Compound & Space group & Case & Method & Remark & Energy of substitution [eV] \\
\hline
CuBi4Te7 & P-3m1 & Ge substituting for Bi (site 2 of 2), 1 in 12 & r2SCAN+rVV10+SOC & doubtful: it includes the strain energy of another functional's geometry & 0.56 \\
CdHg2Zn2S5 & R3m & Bi_Cd center, 1/4 substitution & DFT (LDA) & doubtful & 2.28 \\
Hf2TiSiC4 & P3m1 & Ta_Ti center, 1/4 substitution & DFT (LDA) & doubtful: it includes the strain energy of another functional's geometry & 0.13 \\
Ba2CuGa7 & C222 & Sn_Ga center (site 1 of 5), 1/21 substitution & DFT-PBEsol & - & 0.12 \\
InGa3As4 & Pm & Te_As center (site 3 of 4), 1/16 substitution & DFT-r2SCAN & doubtful & 1.00 \\
CdHgS2 & I-42d & Ga substituting for Cd, 1 in 8 & r2SCAN+SOC & doubtful: it includes the strain energy of another functional's geometry & 0.45 \\
Ti2V2GeSi & P4mm & Hf_V center, 1/8 substitution & DFT-PBEsol & - & 0.79 \\
stannite-type Cu2HgSnTe4 & - & Ni_Sn center, 1/4 substitution & r2SCAN+rVV10 & - & 0.76 \\